Computed values

Q: What does ωB97X-D3(BJ) give for gaseous RuH(CO)⁻ (triplet, anion of: carbonylhydridoruthenium) (remark: a ground state's spin is unsure)?
A: The zero-point energy E_ZP is 0.355 eV, the lowest harmonic vibrational wavenumber is 222 cm^-1 and the highest normal-mode frequency (harmonic) is 1951 cm^-1.

Task: estimate the ωB97X-D3(BJ) result for gaseous MoO2Me⁺ (singlet, cation of: methyldioxomolybdenum).
Answer: zero-point energy E_ZP 1.146 eV, lowest harmonic vibrational wavenumber 131 cm^-1 and highest normal-mode frequency (harmonic) 3167 cm^-1

Task: estimate the ωB97X-D3(BJ) result for gaseous ZnMe(O2CH)⁺ (doublet, cation of: (formato)(methyl)zinc).
Answer: zero-point energy E_ZP 1.547 eV

Q: What does ωB97X-D3(BJ) give for gaseous Li(Me-amd)⁺ (doublet, cation of: (N,N'-dimethylacetamidinato)lithium)?
A: The zero-point energy E_ZP is 3.569 eV.

Q: What does ωB97X-D3(BJ) give for gaseous HfCl3(OMe)⁻ (doublet, anion of: trichloro(methoxo)hafnium)?
A: The zero-point energy E_ZP is 1.202 eV.

Q: What does ωB97X-D3(BJ) give for gaseous ZnEt2(OMe2) (name: (dimethyl ether)diethylzinc)?
A: The zero-point energy E_ZP is 5.753 eV.

Q: What does ωB97X-D3(BJ) give for gaseous In(MeCp)Me2⁺ (doublet, cation of: dimethyl(methylcyclopentadienyl)indium)?
A: The zero-point energy E_ZP is 4.967 eV.

Q: What does ωB97X-D3(BJ) give for gaseous H2CN⁻ (singlet, anion of: methaniminyl radical)?
A: The zero-point energy E_ZP is 0.635 eV.

Task: estimate the ωB97X-D3(BJ) result for gaseous Si(SiH3)F⁻ (doublet, anion of: fluoro(silyl)silicon).
Answer: zero-point energy E_ZP 0.702 eV, lowest harmonic vibrational wavenumber 124 cm^-1 and highest normal-mode frequency (harmonic) 2105 cm^-1

Task: estimate the ωB97X-D3(BJ) result for gaseous TaCl4(NC4H8) (name: tetrachloro(pyrrolidino)tantalum).
Answer: zero-point energy E_ZP 3.426 eV

Q: What does ωB97X-D3(BJ) give for gaseous Ti(OiPr)4⁺ (doublet, cation of: tetraisopropoxotitanium (TTIP))?
A: The zero-point energy E_ZP is 10.744 eV.

Task: estimate the ωB97X-D3(BJ) result for gaseous WF6(NHMe2)⁻ (doublet, in loosely held pieces, anion of: (dimethylamine)hexafluorotungsten).
Answer: zero-point energy E_ZP 2.889 eV

Task: estimate the ωB97X-D3(BJ) result for gaseous FeCpCl(CO)2⁻ (doublet, anion of: dicarbonylchloro(cyclopentadienyl)iron).
Answer: zero-point energy E_ZP 2.774 eV

Q: What does ωB97X-D3(BJ) give for gaseous Ni(CO)3(NMe3)⁺ (doublet, cation of: tricarbonyl(trimethylamine)nickel)?
A: The zero-point energy E_ZP is 3.993 eV.

Q: What does ωB97X-D3(BJ) give for gaseous RuF2(CO)2⁺ (quartet, cation of: dicarbonyldifluororuthenium)?
A: The zero-point energy E_ZP is 0.557 eV, the lowest harmonic vibrational wavenumber is 76 cm^-1 and the highest normal-mode frequency (harmonic) is 2375 cm^-1.

Task: estimate the ωB97X-D3(BJ) result for gaseous MoF5(SMe) (name: pentafluoro(methanethiolato)molybdenum).
Answer: zero-point energy E_ZP 1.419 eV

Task: estimate the ωB97X-D3(BJ) result for gaseous FeOCl2 (name: dichlorooxoiron).
Answer: zero-point energy E_ZP 0.141 eV

Q: What does ωB97X-D3(BJ) give for gaseous ICl3⁻ (doublet, anion of: iodine trichloride)?
A: The zero-point energy E_ZP is 0.065 eV.

Task: estimate the ωB97X-D3(BJ) result for gaseous SnMe3(O2CH)⁻ (doublet, rearranged, anion of: (formato)trimethyltin).
Answer: zero-point energy E_ZP 3.488 eV

Q: What does ωB97X-D3(BJ) give for gaseous Cu(C2H4)⁺ (singlet, cation of: (ethylene)copper)?
A: The zero-point energy E_ZP is 1.460 eV, the lowest harmonic vibrational wavenumber is 272 cm^-1 and the highest normal-mode frequency (harmonic) is 3250 cm^-1.

Q: What does ωB97X-D3(BJ) give for gaseous MnO2F⁻ (quartet, anion of: fluorodioxomanganese) (remark: a ground state's spin is unsure)?
A: The zero-point energy E_ZP is 0.202 eV.

Q: What does ωB97X-D3(BJ) give for gaseous GeCl2(NH3)⁻ (doublet, in loosely held pieces, anion of: amminedichlorogermanium)?
A: The zero-point energy E_ZP is 1.032 eV, the lowest harmonic vibrational wavenumber is 33 cm^-1 and the highest normal-mode frequency (harmonic) is 3586 cm^-1.

Task: estimate the ωB97X-D3(BJ) result for gaseous Mo(MeCp)(NO) (name: (methylcyclopentadienyl)(nitrosyl)molybdenum) (remark: a ground state's spin is unsure).
Answer: zero-point energy E_ZP 3.271 eV

Task: estimate the ωB97X-D3(BJ) result for gaseous IF2 (name: iodine difluoride).
Answer: zero-point energy E_ZP 0.077 eV

Task: estimate the ωB97X-D3(BJ) result for gaseous CHClBr2⁺ (doublet, rearranged, cation of: dibromochloromethane).
Answer: zero-point energy E_ZP 0.515 eV, lowest harmonic vibrational wavenumber 188 cm^-1 and highest normal-mode frequency (harmonic) 3212 cm^-1

Task: estimate the ωB97X-D3(BJ) result for gaseous SiEt3⁺ (singlet, cation of: triethylsilicon).
Answer: zero-point energy E_ZP 5.372 eV

Task: estimate the ωB97X-D3(BJ) result for gaseous SO2⁻ (doublet, anion of: sulfur dioxide).
Answer: zero-point energy E_ZP 0.165 eV

Task: estimate the ωB97X-D3(BJ) result for gaseous LuMe⁺ (doublet, cation of: methyllutetium).
Answer: zero-point energy E_ZP 0.908 eV, lowest harmonic vibrational wavenumber 414 cm^-1 and highest normal-mode frequency (harmonic) 3104 cm^-1

Q: What does ωB97X-D3(BJ) give for gaseous Re(O)H (name: hydridooxorhenium) (remark: a ground state's spin is unsure)?
A: The zero-point energy E_ZP is 0.235 eV.

Task: estimate the ωB97X-D3(BJ) result for gaseous AuCl(PMe3) (name: chloro(trimethylphosphine)gold).
Answer: zero-point energy E_ZP 3.184 eV

Q: What does ωB97X-D3(BJ) give for gaseous TiCl3(NH3)⁻ (triplet, anion of: amminetrichlorotitanium)?
A: The zero-point energy E_ZP is 1.110 eV, the lowest harmonic vibrational wavenumber is 38 cm^-1 and the highest normal-mode frequency (harmonic) is 3629 cm^-1.

Q: What does ωB97X-D3(BJ) give for gaseous ZnEt(NiPr2)⁺ (doublet, cation of: (diisopropylamido)(ethyl)zinc)?
A: The zero-point energy E_ZP is 7.081 eV.